crystal & symmetry & functional & average Bader charge of Y [e] & average Bader charge of Fe [e] & average Bader charge of Ni [e] & average Bader charge of Ge [e] \\
\hline
yttrium iron nickel germanide YFeNiGe2 & I-4m2 & DFT (r2SCAN) & 1.73 & 0.07 & -0.39 & -0.71 \\